Calculated properties

Within r²SCAN+rVV10, H-adsorbed GaAs(110) (θ = 13.3 H/nm², initially adsorbate-free surface) (surface area of 1.35 nm² per cell) (remark: a rebuilt layer, which a real surface needn't reach; from a provisional projection) is found to have a mean ICOHP of the intact back bonds to Ga before the modification (lifted surface As bonded to 3 H of the added atoms) of -5.55 eV and a mean ICOHP of the intact back bonds to Ga after the modification (lifted surface As bonded to 3 H of the added atoms) of -3.85 eV.